Calculated properties

According to rev-vdW-DF2, SiH3CH3* ⟶ SiH2CH3* + H* on a 20.2 nm⁻² Rh-precovered, Si-terminated RhSi(011) surface (MnP type, b < a < c) (1.58 nm² cell) (remark: this method missed its lab check on clean surfaces' barriers; it may split as it lands; the saddle has no imaginary mode on a rigid slab; the saddle is mainly another motion than the bond's breaking; further bonds break past the saddle) has an activation energy from the adsorbed reactant of 0.01 eV.
According to r2SCAN+rVV10, H2 on the unhydroxylated, clean rutile SnO2(110) slab (coverage 0.78 per nm², intact) (remark: depends on the slab's thickness; at best metastable, as a reacted form is lower in r2SCAN+rVV10) has an electronic adsorption energy ΔE_ads, exothermic negative of -0.24 eV.
At the r2SCAN on HSE06 geometries level, Zn on the Si site in 3C-silicon carbide (space group #216) (3C polytype, charge +1, spin 3/2, about Td symmetry, nucleus: C with 4 Si at 1.89 Å, 2.95 Å from the atom with the most spin, mean of 12 alike) (remark: in a test radical the isotropic part was over 25% off the all-electron value) shows a ¹³C Fermi contact term a of 4.20 MHz and a dipolar part of the ¹³C hyperfine interaction, (A∥ − A_iso)/2 of 1.99 MHz.
At the r2SCAN level, C on O's site near the interface of amorphous HfO2 on amorphous InGaZnO4 (3.7 Å into the amorphous InGaZnO4 from interface 2) (remark: one site in one model; one charge is only metastable; includes a wider rearrangement of the stack; an unsure charge correction; the same calculation in HSE06 missed its lab check) shows a Fermi level above the amorphous InGaZnO4 VBM at which charge states +6 and +5 have equal formation energy of 3.09 eV.
According to r2SCAN, the metal atom (of those within 4 Å) whose 1s level changes most at interstitial H (charge +1) in amorphous InGaZnO4 (remark: such values missed their lab check, which had only other elements; a learned potential made the glass; some sites include a lasting rearrangement of the glass) has a 13-site mean of the magnitude of C_Q = eQV_zz/h for In-115 where the atom in question is In of 226 MHz, a ¹¹⁵In quadrupole coupling e²qQ/h (C_Q), smallest magnitude among 13 sites occupied by In of 53 MHz, a ¹¹⁵In C_Q magnitude (max. of 13 In sites) of 338 MHz, a standard deviation (1σ) of the magnitude of the ¹¹⁵In quadrupolar coupling constant C_Q over 13 In sites of 73 MHz and an absolute value of C_Q(¹¹⁵In), averaged over the 6 sites with 6-fold oxygen coordination of 200 MHz.
At the HSE06 on r2SCAN+rVV10 geometries level, co-substituted antipolar Pbca-ZrO2 with Sc at a cation fraction of 3.12% and Cl at an anion fraction of 1.56% (stress-free, one quasi-random Zr31ScO63Cl cell) (remark: not checked against measurements) shows a highest occupied level relative to that of the polar Pca2_1 phase, aligned at the anions of -0.09 eV and a ΔEC relative to the polar Pca21 phase (aligned at the anions) of -0.13 eV.
At the ωB97X-D3(BJ) level, the transition state of the gas-phase insertion NbH3Cp2 + SiF2 → NbH2(SiHF2)Cp2 (singlet path) shows a length of the breaking Nb–H bond of 1.80 Å, a Nb–H Mayer BO (bond being broken) of 0.54, a Nb···Si separation in the nascent bond of 2.81 Å, a BO_Mayer(Nb–Si) of the forming bond of 0.80, a Si···H separation in the nascent bond of 1.73 Å and a BO_Mayer(Si–H) of the forming bond of 0.39.
At the r2SCAN+rVV10 level, the ligand transfer F* + Ga(NMe2)3 → NMe2* + GaF(NMe2)2, which hands NMe2 to a top Al atom (originally bonded to 2 O and 2 F) on amorphous Al2O3 surface with an F coverage of 7.2 nm⁻² (1.11 nm² cell) (remark: not checked against measurements; one patch of a glass that a learned potential made; the surface is metastable, as it has a lower form) shows an adsorption energy before reaction (negative if bound) of -2.17 eV, a net reaction energy including product desorption, relative to the separated reactants of 0.26 eV, an energy of the adsorbed product state with respect to the separated reactants of -1.25 eV and a desorption energy of the volatile product of 1.52 eV.
According to r2SCAN+rVV10, SiHMe3 adsorbed on bare Cu2O(111) (coverage 0.81 per nm², intact) (remark: at best metastable, as a reacted form is lower in r2SCAN+rVV10) has a Bader charge on the adsorbate (net, positive for electron loss) of 0.09 e and an adsorption-induced vacuum level shift of -0.69 eV.
According to PBEsol ΔSCF on r2SCAN geometries, the Zr vacancy paired with Ta on the Hf site in HZO (HfZrO4) (space group #7) (polar orthorhombic phase, Hf and Zr in alternate (001) planes, charge -3, atom: O with 1 Ta at 1.83 Å and 1 Hf at 2.09 Å, 1.8 Å from the defect) (remark: such values missed their lab check) has an O 1s BE shift referenced to the same crystallographic site in the pristine host of -0.38 eV and an O 1s core-level shift with respect to the site-averaged pristine bulk value of -0.61 eV.
At the ωB97M-V/C-PCM//B3LYP-D4 level, Ge–Se bond scission in GeH2(OH)-SeGeH3, a molecular model of GeSe, via acidic hydrolysis with H3O⁺ in water (3 further explicit waters, etchant at 1 mol/L, associative path) (remark: this method missed its lab check; in ωB97M-V/SMD it lies below a neighboring minimum, so is no barrier from that side; probably too high, as the hydronium must stay beside the bond) shows a Gibbs energy ΔG at 25 °C of transition state 3 (germanium–selenium bond cleavage accompanied by hydrogen transfer) referenced to infinitely separated reactants of 79.7 kJ/mol.
At the r2SCAN on r2SCAN+rVV10 geometries level, the reaction Si-O + HBr → Si-Br + H-O of one molecule with one Si-O bond in Hf2Si2O5N2 glass (at one 1.61 Å bond picked for a low transition state, with the attacked Si bonded to 3 O and 1 N, and the leaving O to 2 Si at an angle of 176° to the bond) (remark: the same calculation in r2SCAN+rVV10 missed its lab check on reaction energies; a learned potential made the glass; other bonds change too; the search is unsure in glasses with a metal; the attacked bond doesn't fully break) shows a reaction energy ΔE referenced to the isolated molecule and the bare glass, negative if favorable of 1.42 eV.